Computed values

crystal, symmetry, functional, net moment [μB per atom]
ordered ZnHf0.5Ti0.5N2, Pmn2_1, r²SCAN, 0.0
Ag2BiNi2V2O8(AsO4), I4_1/acd, r²SCAN+U, 0.0
ordered BeSn0.5Ge0.5P2, I-4, HSE06, 0.0
ordered Zr0.5Ti0.5Pt, P-1, PBEsol, 0.0
Li16BeCl18, C222, r²SCAN, 0.0
FeCoPt, Imma, r²SCAN, 1.8
ordered Hf0.25Ti0.75, P6_3/mmc, r²SCAN, 0.0
CuBe2BSe4, I-42m, HSE06, 0.0